[PBEsol] W3Mn3Pt2 in P-6m2, +3% biaxial strain in the (11-20) plane, other dimensions held: density of states within about 0.2 eV of the Fermi level = 0.990 states/eV per atom, energy relative to the unstrained cell = 45.78 meV/atom, mean in-plane stress, positive in tension = 16.78 GPa